DFT-PBEsol run on Cd5Zn2Te7 [R3m] finished: calculated energy gap = 0.63 eV
TM run on Sb2 Te3 [R-3c], +2% strain along [1-100], no Poisson relaxation finished: calculated energy gap = 0.00 eV [measured: unstrained Sb2 Te3 (phase not stated): band gap 0.3 eV (thermal gap, slowly crystallized samples; zero gap also reported)]